orthorhombic zinc silicon nitride, Sn dopant on a Zn site (Sn_Zn), 1 in every 8 substituted by HSE → unit-cell parameter a 5.257 Å, length of lattice vector b 6.398 Å, lattice constant c 5.076 Å, mean distance between the dopant and its 4 nearest neighbours 2.326 Å, change in average atomic volume 3.634 %
HfZr2PtAu2Al3 in #38, Cu dopant on an Au site (Cu_Au), 1 in every 8 substituted by r²SCAN → unit-cell parameter a 4.103 Å, length of lattice vector b 11.63 Å, lattice constant c 6.769 Å, mean distance between the dopant and its 9 nearest neighbours 2.736 Å, change in average atomic volume -0.892 %
yttrium tetraboride in #127, Br dopant on a B site (Br_B) (site 2 of 3), 6.25% Br substitution by r²SCAN → unit-cell parameter a 7.360 Å, lattice constant c 4.110 Å, mean distance between the dopant and its 3 nearest neighbours 2.127 Å, change in average atomic volume 9.765 %
AgBGeO4 in #82, Be dopant on a B site (Be_B), 1 in every 4 substituted by r²SCAN → unit-cell parameter a 4.867 Å, lattice constant c 7.066 Å, mean distance between the dopant and its 4 nearest neighbours 1.620 Å, change in average atomic volume -0.115 %
CaPt3B in P-6m2 by r²SCAN → unit-cell parameter a 5.455 Å, lattice constant c 3.005 Å
tungsten digermanide in #139, Pt dopant on a W site (Pt_W), 1 in every 9 substituted by r²SCAN → unit-cell parameter a 3.339 Å, lattice constant c 8.199 Å, mean distance between the dopant and its 10 nearest neighbours 2.758 Å, change in average atomic volume 1.100 %
zirconium titanate in #109 by r²SCAN → unit-cell parameter a 6.696 Å, lattice constant c 6.219 Å
K2SnHfSe4 in #10 by r²SCAN → unit-cell parameter a 7.377 Å, length of lattice vector b 4.076 Å, lattice constant c 7.822 Å
CaRhP in #198, C dopant on a P site (C_P), 1 in every 8 substituted by r²SCAN → unit-cell parameter a 6.094 Å, mean distance between the dopant and its 3 nearest neighbours 1.944 Å, change in average atomic volume -3.534 %
CaZn2GaAl in I-4m2, In substituting for Zn, 1 in 10 by r²SCAN → unit-cell parameter a 4.094 Å, lattice constant c 11.46 Å, mean distance between the dopant and its 5 nearest neighbours 2.723 Å, change in average atomic volume 2.324 %
Ti3Pt2PdZn2Al in #38, Mn dopant on a Ti site (Mn_Ti) (site 1 of 2), 11.1% Mn substitution by r²SCAN (remark: doubtful: the cells may be in different spin or electronic states, so their differences needn't come from the stated change) → unit-cell parameter a 2.837 Å, length of lattice vector b 12.86 Å, lattice constant c 7.419 Å, mean distance between the dopant and its 13 nearest neighbours 2.824 Å, change in average atomic volume 0.271 %
SrIrZnSn in R3m by r²SCAN → unit-cell parameter a 4.433 Å, lattice constant c 17.01 Å, density ρ 7.980 g/cm³, average nearest-neighbor distance 2.790 Å, minimum nearest-neighbour distance 2.577 Å
SrCa2Ga2 in I4/mmm by r²SCAN → unit-cell parameter a 4.889 Å, lattice constant c 13.00 Å, density ρ 3.285 g/cm³, average nearest-neighbor distance 2.982 Å, minimum nearest-neighbour distance 2.448 Å
Sc2NiGa in #123 by r²SCAN → unit-cell parameter a 3.223 Å, lattice constant c 6.633 Å, density ρ 5.262 g/cm³, average nearest-neighbor distance 2.782 Å, average distance from Sc to its 14 nearest neighbors 3.006 Å
Sn3Ge5Si6 in P1, Sb substituting for Sn (next to 1 Ge, 1 Si and 2 Sn), 1 in 6 by r²SCAN → unit-cell parameter a 4.066 Å, length of lattice vector b 7.055 Å, lattice constant c 12.16 Å, mean distance between the dopant and its 4 nearest neighbours 2.700 Å, change in average atomic volume 0.075 %
Ag12Zn3Al in #123 by r²SCAN → unit-cell parameter a 4.072 Å, lattice constant c 15.94 Å
FeCoNi4 in P3m1, Ru substituting for Fe, 11.1% Ru by r²SCAN → unit-cell parameter a 2.475 Å, lattice constant c 12.27 Å, mean distance between the dopant and its 12 nearest neighbours 2.532 Å, change in average atomic volume 0.474 %
Ba5Sr2Ca5 in #12, La dopant on a Sr site (La_Sr), 1 in every 6 substituted by r²SCAN → unit-cell parameter a 14.10 Å, length of lattice vector b 6.707 Å, lattice constant c 14.08 Å, mean distance between the dopant and its 14 nearest neighbours 4.291 Å, change in average atomic volume -1.569 %
Si5C3 in #121, Sb dopant on a Si site (Sb_Si) (4-fold site), 2.5% Sb substitution by r²SCAN → unit-cell parameter a 4.666 Å, lattice constant c 9.214 Å, mean distance between the dopant and its 4 nearest neighbours 2.395 Å, change in average atomic volume 0.832 %
InSbSe2 in #166, As dopant on a Se site (As_Se), 1 in every 14 substituted by r²SCAN → unit-cell parameter a 4.204 Å, lattice constant c 21.07 Å, mean distance between the dopant and its 6 nearest neighbours 2.936 Å, change in average atomic volume -1.623 %
niobium monoxide in #221, S dopant on an O site (S_O), 1 in every 12 substituted by r²SCAN → unit-cell parameter a 4.275 Å, mean distance between the dopant and its 4 nearest neighbours 2.315 Å, change in average atomic volume 4.117 %
MgS in F-43m by HSE → unit-cell parameter a 5.663 Å, density ρ 2.062 g/cm³, average nearest-neighbor distance 2.452 Å, average distance from Mg to its 4 nearest neighbors 2.452 Å [experiment: a = 5.62 Å (zincblende); MgS (cubic, Fm-3m): density = 2.68 g/cm³ (theoretical density)]
PtAu2Zn in I-4m2, Co substituting for Pt, 1 in 8 by GGA-PBEsol → unit-cell parameter a 3.980 Å, lattice constant c 7.838 Å, mean distance between the dopant and its 12 nearest neighbours 2.761 Å, change in average atomic volume -0.748 %
MgCd4Zn2Te7 in #44, Hg dopant on a Zn site (Hg_Zn) (site 1 of 2), 1 in every 4 substituted by r²SCAN → unit-cell parameter a 4.552 Å, length of lattice vector b 4.556 Å, lattice constant c 45.30 Å, mean distance between the dopant and its 4 nearest neighbours 2.849 Å, change in average atomic volume 1.523 %